First-principles data

compound  system  functional  remark  Gibbs free energy change from the separated reactants to the product complex at 25 °C [kJ mol⁻¹]
reaction of the HF₂⁻ anion with Ge(OH)₃–SiH₃ (model compound for SiGe) that cleaves the Ge–Si linkage in water  3 added explicit waters, c(etchant) = 1 mol/L, along the associative path  LC-ωPBE-D3(BJ)/SMD//B3LYP-D4  this method missed its lab check  4.8
reaction of the OH⁻ anion with SiH(GeH₃)(OH)–GeH₃ (model compound for SiGe) that cleaves the Si–Ge linkage in water  3 added explicit waters, c(etchant) = 1 mol/L, along the associative path  DLPNO-CCSD(T)/CBS//B3LYP-D4 plus ωB97M-V/SMD solvation  this method missed its lab check  -88.8